Computed values

According to r²SCAN, tungsten mononitride [Pnma] has a nearest neighbours (W–N) of 2.18 Å.
According to r2SCAN+U shifted to the HSE06 gap, ThV2O6 [C2/m] has an onset of direct absorption at 1 per μm of 2.89 eV, a theoretical onset above band gap of 0.21 eV, an onset of direct absorption at 10 per μm of 2.98 eV, a direct absorption at 589 nm of 0.00 per μm and an efficiency of an ideal solar cell 0.5 μm thick by direct absorption of 5.5 %.
According to HSE06, Cu4BaO4 [P4/nbm] has a theoretical gap of one spin of 3.08 eV.
At the r2SCAN+U shifted to the HSE06 gap level, Cr3GaLi4O8 [P2/m] shows an onset of direct absorption at 1 per μm of 5.27 eV, a theoretical onset above band gap of 0.16 eV, an onset of direct absorption at 10 per μm of 5.53 eV, a direct absorption at 589 nm of 0.00 per μm and an efficiency of an ideal solar cell 0.5 μm thick by direct absorption of 0.0 %.
At the r²SCAN level, CrW6V [Cmmm] shows a volume of 15 Å³ per atom.
At the r²SCAN level, Ir2Hf3Sc [Pmc2_1] shows a field gradient Vzz (Sc) of -1.40 ×10²¹ V/m², a field gradient's asymmetry (Sc) of 0.25, a quadrupole coupling size (Sc) of 7.45 MHz and a highest NQR line (Sc) of 1.59 MHz.
According to r2SCAN+rVV10, BiPbRb [Imm2] has an electrons per atom (filled shells, Rb 4p) of 6.0, a band centre from the Fermi level (filled shells, Rb 4p) of -12.42 eV, an electrons per atom (filled shells, Pb 6s) of 1.8, a band centre from the Fermi level (filled shells, Pb 6s) of -8.20 eV, an electrons per atom (filled shells, Pb 6p) of 2.5 and a band centre from the Fermi level (filled shells, Pb 6p) of -2.19 eV.
According to r²SCAN, Ta7InO19 [P-6c2] has a mean Bader basin volume (In) of 13.6 Å³, a mean Bader basin volume (Ta) of 8.9 Å³ and a mean Bader basin volume (O) of 13.1 Å³.